Computed values

formula, system, method, remark, result
an O vacancy near the interface of amorphous SiO2 on amorphous InGaZnO4, "3.1 Å into the amorphous InGaZnO4 from interface 2, total charge +2, reaction: H in the O vacancy + H on a nearby anion → the vacancy + H2", HISS, one path at one site in one model; the H2 is bound to the site; the end is hardly a minimum; not checked against measurements, reverse activation energy 0.02 eV
NbCl5 + Si2H6 → NbHCl4 + SiH3SiH2Cl (gas-phase ligand exchange), -, PW6B95-D3(BJ)//ωB97X-D3(BJ), not checked against measurements, ΔH_rxn at 298 K 19.9 kJ/mol
cluster of 3 Co atoms on TiN(111) where the next N layer is replaced in full by F, -, r2SCAN+rVV10, "an idealized termination; this method missed its lab check; reactions weren't searched for, so a lower one may exist", energy of the surface-bond-breaking configuration relative to the lowest-energy intact configuration -2.58 eV
CH2Cl⁻ formation by electron attachment to gas-phase CH2FCl with loss of a neutral fluorine atom, -, PBE0-D3(BJ)//ωB97X-D3(BJ), not checked against measurements, reaction threshold energy from thermochemistry at 0 K 4.08 eV
amorphous 3:1:2 indium-gallium-zinc oxide, "Zn atom (bonded to 3 O; to 4 O without the defect; 2.23 Å from the defect) at interstitial H (charge -1; as a hydroxyl; nearest metals Zn at 2.2 Å, In at 2.4 Å, In at 2.6 Å, In at 2.7 Å and Ga at 3.0 Å)", LAK on r2SCAN geometries, "such values missed their lab check; a learned potential made the glass; metals trap two of the electrons, and in HSE06 such forms are almost never as stable as charge +1", zinc-67 quadrupolar coupling C_Q 21.7 MHz
a-HfO2 with a surface OH coverage of 6.7 per nm², "reaction O-H* + Ru(tmm)(CO)3 → O-Ru(CO)3(tmm·H)* (Ru(tmm)(CO)3 = tricarbonyl(trimethylenemethane)ruthenium) at a full inhibitor layer of trimethoxy(propyl)silane (bound by Si(nPr)(OMe)3 + H* → SiC5H13O2* + CH4O; 2.5 per nm²), 1.19 nm² cell", ωB97M-V//r2SCAN+rVV10, "not checked against measurements; from a constrained structure, not a true saddle; one patch of a glass that a learned potential made", "transition-state energy referenced to the reactants at infinite separation 3.57 eV; Ea from the adsorbed state 4.15 eV; ETS(inhibited) − ETS(uninhibited), each at its best site 3.01 eV"
C-type yttrium sesquioxide, "oxygen–yttrium divacancy, charge -1, on the Y site with 6 O at 2.25 to 2.33 Å, atom: Y with 6 O at 2.14 to 2.40 Å, 3.4 Å from the defect", HSE06 ΔSCF on r2SCAN geometries, "such values missed their lab check, which had only other elements", Y 3d core-level shift relative to the same site in the perfect crystal -0.78 eV; Y 3d core-level binding energy shift relative to the average over Y sites in the perfect crystal -0.70 eV
gaseous butanal, "C atom (bonded to 2 H and 2 C; C-C 1.50 to 1.52 Å), isolated molecule", HSE06 ΔSCF on r2SCAN+rVV10 geometries, -, "C 1s core ionization energy (vacuum-level reference, calibrated using one measured peak) 291.18 eV; C 1s core-level shift with respect to C bound to 4 H atoms in gaseous CH4 0.34 eV"